Calculated properties

| Formula | Symmetry | Method | Result |
|---|---|---|---|
| C12H19BO4 | P-1 | r2SCAN+rVV10 | mean Bader charge (C) 0.10 e; mean Bader charge (H) 0.09 e; mean Bader charge (B) 2.29 e; mean Bader charge (O) -1.31 e |
| Bi2CuO3(SO4) | C2/c | hybrid DFT (HSE06) | calculated least direct gap 3.92 eV; calculated band gap with spin-orbit coupling 3.84 eV |